Simulation summary

[r2SCAN + spin-orbit coupling] leiteite (ZnAs₂O₄), free carriers (electrons): 300 K Seebeck coefficient when doped to 1e+18 carriers per cubic centimeter = -606 μV/K, 300 K Seebeck coefficient when doped to 1e+19 carriers per cubic centimeter = -408 μV/K, 300 K Seebeck coefficient when doped to 1e+20 carriers per cubic centimeter = -213 μV/K, 300 K Seebeck coefficient when doped to 1e+21 carriers per cubic centimeter = -62 μV/K
[HSE06 + spin-orbit coupling] trirutile-type MgTa₂O₆, free carriers (electrons): 300 K Seebeck coefficient when doped to 1e+18 carriers per cubic centimeter = -668 μV/K, 300 K Seebeck coefficient when doped to 1e+19 carriers per cubic centimeter = -470 μV/K, 300 K Seebeck coefficient when doped to 1e+20 carriers per cubic centimeter = -272 μV/K, 300 K Seebeck coefficient when doped to 1e+21 carriers per cubic centimeter = -85 μV/K
[r2SCAN + spin-orbit coupling] Al1 Ga2 In1 O6 (space group No. 15), hole carriers: 300 K Seebeck coefficient when doped to 1e+18 carriers per cubic centimeter = 702 μV/K, 300 K Seebeck coefficient when doped to 1e+19 carriers per cubic centimeter = 504 μV/K, 300 K Seebeck coefficient when doped to 1e+20 carriers per cubic centimeter = 306 μV/K, 300 K Seebeck coefficient when doped to 1e+21 carriers per cubic centimeter = 118 μV/K
[r2SCAN + spin-orbit coupling] Al3 As1 Te3 (space group No. 8), hole carriers (remark: The undoped crystal's own electrons and holes change the coefficient by 10 μV/K or more up to 10¹⁹ per cm³ at 900 K, and the second set's often at heavier doping and lower temperature too. Those values hang on the gap, and on giving electrons and holes the same relaxation time. r2SCAN usually makes a gap too narrow. HSE06 gives these bands a gap of 1.13 eV): 300 K Seebeck coefficient when doped to 1e+18 carriers per cubic centimeter = 563 μV/K, 300 K Seebeck coefficient when doped to 1e+19 carriers per cubic centimeter = 365 μV/K, 300 K Seebeck coefficient when doped to 1e+20 carriers per cubic centimeter = 175 μV/K, 300 K Seebeck coefficient when doped to 1e+21 carriers per cubic centimeter = 31 μV/K
[r2SCAN + spin-orbit coupling] Cu2 Hg1 S2 Sn1 Te2 (space group No. 42), hole carriers (remark: The undoped crystal's own electrons and holes change the coefficient by 10 μV/K or more up to 10²⁰ per cm³ at 300 K, up to 10²⁰ at 600 K and up to 10²¹ at 900 K, and the second set's often at heavier doping and lower temperature too. Those values, of which some even have their sign reversed, hang on the overlap, and on giving electrons and holes the same relaxation time. r2SCAN can close a real gap. HSE06 gives these bands a gap of 0.23 eV): 300 K Seebeck coefficient when doped to 1e+18 carriers per cubic centimeter = 7 μV/K, 300 K Seebeck coefficient when doped to 1e+19 carriers per cubic centimeter = 12 μV/K, 300 K Seebeck coefficient when doped to 1e+20 carriers per cubic centimeter = 47 μV/K, 300 K Seebeck coefficient when doped to 1e+21 carriers per cubic centimeter = 58 μV/K
[r2SCAN + spin-orbit coupling] Ba1 O5 Pd1 Y2 (space group No. 127), free carriers (electrons): 300 K Seebeck coefficient when doped to 1e+18 carriers per cubic centimeter = -755 μV/K, 300 K Seebeck coefficient when doped to 1e+19 carriers per cubic centimeter = -556 μV/K, 300 K Seebeck coefficient when doped to 1e+20 carriers per cubic centimeter = -358 μV/K, 300 K Seebeck coefficient when doped to 1e+21 carriers per cubic centimeter = -164 μV/K
[HSE06 + spin-orbit coupling] As4 Ba2 Ca1 Ga2 (space group No. 12), free carriers (electrons): 300 K Seebeck coefficient when doped to 1e+18 carriers per cubic centimeter = -422 μV/K, 300 K Seebeck coefficient when doped to 1e+19 carriers per cubic centimeter = -236 μV/K, 300 K Seebeck coefficient when doped to 1e+20 carriers per cubic centimeter = -108 μV/K, 300 K Seebeck coefficient when doped to 1e+21 carriers per cubic centimeter = -11 μV/K
[r2SCAN + spin-orbit coupling] B2 C2 Er1 (space group No. 127), free carriers (electrons) (remark: The undoped crystal's own electrons and holes change the coefficient by 10 μV/K or more up to 10²⁰ per cm³ at 300 K, up to 10²¹ at 600 K and up to 10²¹ at 900 K, and the second set's often at heavier doping and lower temperature too. Those values hang on the overlap, and on giving electrons and holes the same relaxation time. r2SCAN can close a real gap. In the DFT code and without spin-orbit coupling, HSE06 gives these bands no gap): 300 K Seebeck coefficient when doped to 1e+18 carriers per cubic centimeter = -6 μV/K, 300 K Seebeck coefficient when doped to 1e+19 carriers per cubic centimeter = -6 μV/K, 300 K Seebeck coefficient when doped to 1e+20 carriers per cubic centimeter = -6 μV/K, 300 K Seebeck coefficient when doped to 1e+21 carriers per cubic centimeter = -4 μV/K
[r2SCAN + spin-orbit coupling] ordered In₀.₁₂₅Ga₀.₈₇₅N (space group No. 8), hole carriers: 300 K Seebeck coefficient when doped to 1e+18 carriers per cubic centimeter = 618 μV/K, 300 K Seebeck coefficient when doped to 1e+19 carriers per cubic centimeter = 421 μV/K, 300 K Seebeck coefficient when doped to 1e+20 carriers per cubic centimeter = 231 μV/K, 300 K Seebeck coefficient when doped to 1e+21 carriers per cubic centimeter = 86 μV/K
[HSE06 + spin-orbit coupling] Al1 K3 O3 (space group No. 12), free carriers (electrons): 300 K Seebeck coefficient when doped to 1e+18 carriers per cubic centimeter = -392 μV/K, 300 K Seebeck coefficient when doped to 1e+19 carriers per cubic centimeter = -202 μV/K, 300 K Seebeck coefficient when doped to 1e+20 carriers per cubic centimeter = -63 μV/K
[r2SCAN + spin-orbit coupling] Cu2 S5 Sr2 Zr1 (space group No. 12), hole carriers (remark: The undoped crystal's own electrons and holes change the coefficient by 10 μV/K or more up to 10¹⁸ per cm³ at 300 K, up to 10¹⁹ at 600 K and up to 10²⁰ at 900 K, and the second set's often at heavier doping and lower temperature too. Those values, of which some even have their sign reversed, hang on the gap, and on giving electrons and holes the same relaxation time. r2SCAN usually makes a gap too narrow. HSE06 gives these bands a gap of 0.91 eV): 300 K Seebeck coefficient when doped to 1e+18 carriers per cubic centimeter = 470 μV/K, 300 K Seebeck coefficient when doped to 1e+19 carriers per cubic centimeter = 288 μV/K, 300 K Seebeck coefficient when doped to 1e+20 carriers per cubic centimeter = 132 μV/K, 300 K Seebeck coefficient when doped to 1e+21 carriers per cubic centimeter = 70 μV/K
[r2SCAN + spin-orbit coupling] ordered Zr₀.₅Ti₀.₅O₂ (space group No. 13), hole carriers: 300 K Seebeck coefficient when doped to 1e+18 carriers per cubic centimeter = 670 μV/K, 300 K Seebeck coefficient when doped to 1e+19 carriers per cubic centimeter = 473 μV/K, 300 K Seebeck coefficient when doped to 1e+20 carriers per cubic centimeter = 281 μV/K, 300 K Seebeck coefficient when doped to 1e+21 carriers per cubic centimeter = 122 μV/K
[r2SCAN + spin-orbit coupling] Nb1 O8 Rb3 (space group No. 121), hole carriers (remark: The holes are so heavy that they may hop rather than move in bands, which the calculation assumes): 300 K Seebeck coefficient when doped to 1e+18 carriers per cubic centimeter = 747 μV/K, 300 K Seebeck coefficient when doped to 1e+19 carriers per cubic centimeter = 548 μV/K, 300 K Seebeck coefficient when doped to 1e+20 carriers per cubic centimeter = 350 μV/K, 300 K Seebeck coefficient when doped to 1e+21 carriers per cubic centimeter = 153 μV/K
[r2SCAN + spin-orbit coupling] marcasite-type OsTe₂, free carriers (electrons) (remark: The undoped crystal's own electrons and holes change the coefficient by 10 μV/K or more up to 10¹⁹ per cm³ at 900 K, and the second set's often at heavier doping and lower temperature too. Those values hang on the gap, and on giving electrons and holes the same relaxation time. r2SCAN usually makes a gap too narrow. HSE06 gives these bands a gap of 1.07 eV): 300 K Seebeck coefficient when doped to 1e+18 carriers per cubic centimeter = -447 μV/K, 300 K Seebeck coefficient when doped to 1e+19 carriers per cubic centimeter = -254 μV/K, 300 K Seebeck coefficient when doped to 1e+20 carriers per cubic centimeter = -97 μV/K, 300 K Seebeck coefficient when doped to 1e+21 carriers per cubic centimeter = -58 μV/K
[r2SCAN + spin-orbit coupling] O3 Pb1 Zr1 (space group No. 32), hole carriers: 300 K Seebeck coefficient when doped to 1e+18 carriers per cubic centimeter = 576 μV/K, 300 K Seebeck coefficient when doped to 1e+19 carriers per cubic centimeter = 380 μV/K, 300 K Seebeck coefficient when doped to 1e+20 carriers per cubic centimeter = 193 μV/K, 300 K Seebeck coefficient when doped to 1e+21 carriers per cubic centimeter = 54 μV/K
[HSE06 + spin-orbit coupling] rock-salt AgF (space group No. 225), hole carriers: 300 K Seebeck coefficient when doped to 1e+18 carriers per cubic centimeter = 835 μV/K, 300 K Seebeck coefficient when doped to 1e+19 carriers per cubic centimeter = 637 μV/K, 300 K Seebeck coefficient when doped to 1e+20 carriers per cubic centimeter = 438 μV/K, 300 K Seebeck coefficient when doped to 1e+21 carriers per cubic centimeter = 240 μV/K